Compound; System; Theory; d_Cr–O (2 nearest O) [angstrom]; Radial force constant k_r between Cr and each of its 2 nearest O neighbours [eV/Å²]; Chromium–oxygen separation for the 3rd to 4th closest neighbouring oxygen atoms [angstrom]; Cr–O stretching force constant for the 3rd to 4th nearest O atoms [eV/Å²]
wurtzite ZnO; Cr dopant on a Zn site, q = +1, spin state 2S = 3; HSE06; 1.89; 11.7; 1.92; 6.3